DFT results

DFT-r2SCAN gives manganese cobalt boride (MnCoB) (P4/mbm) (spin-restricted) a bulk modulus K of 330 GPa.
DFT-r2SCAN gives V4GaSiSb2 (I4/mcm) a theoretical density of 6.74 g/cm³, a cohesive energy E_c of 4.03 eV atom⁻¹ and a D(E_F) of 0.36 per eV per atom.
DFT-r2SCAN gives Th(AsO₄)Cl (Cmcm) a formation energy of -2.53 eV atom⁻¹.
DFT-r2SCAN predicts that lanthanum trichloride (LaCl₃) (Pnma) has a theoretical density of 3.90 g/cm³, an energy above the convex hull of competing phases of 42 meV per atom and a cohesive energy E_c of 4.71 eV atom⁻¹. In the lab, LaCl3 (P63/m) shows a density of 3842 kg/m³ (298 K) and a cohesive energy of 4.84 eV per atom (heats of formation).
r2SCAN+rVV10 gives lanthanum copper oxyselenide (LaCuOSe) (P4/nmm) a theoretical density of 6.92 g/cm³, an energy above the convex hull of competing phases of -48 meV per atom and a cohesive energy E_c of 5.73 eV atom⁻¹.
DFT-r2SCAN gives TiCu₄Zn intermetallic (F4̄3m) a formation energy of -0.07 eV atom⁻¹.
HSE06+D3 predicts that lanthanum bismuth sulfide (LaBiS₃) (Cmcm) has a magnetic moment per atom of 0.00 Bohr magnetons per atom.
PBE+U predicts that lithium magnesium vanadium fluoride (LiMgVF₇) (C222₁) has a theoretical density of 3.05 g/cm³.